Computed values

At the r2SCAN meta-GGA level, SrCuAuGe2 (I-4m2) shows a colour CIELAB (L*) of 70, a colour CIELAB (a*) of -4, a colour CIELAB (b*) of -4 and a colour CIELAB (C*) of 6.